Formula & Symmetry & Method & Incompressibility [GPa] \\
\hline
GdLu3O6 & Ia-3 & r2SCAN & 159 \\
La3SnO6 & R-3 & r2SCAN & 116 \\
CdBi3 & Pm-3m & r2SCAN+rVV10 & 56 \\
Cr8AlSi3B8 & Immm & PBEsol & 276 \\
NaPdAl4As2 & R-3m & r2SCAN & 59 \\
Cu5Te4 & P4mm & r2SCAN & 33 \\
Mg3TaN3F & Pm-3m & PBEsol & 198 \\
Be4SiC3 & P-4m2 & r2SCAN & 213 \\
Li6Y2Mg11 & R-3m & r2SCAN & 33 \\
Li2ThAs2 & P-3m1 & r2SCAN & 55 \\
HgAs2 & Pna21 & r2SCAN & 46 \\
Li6RhH8 & Fm-3m & PBEsol & 38 \\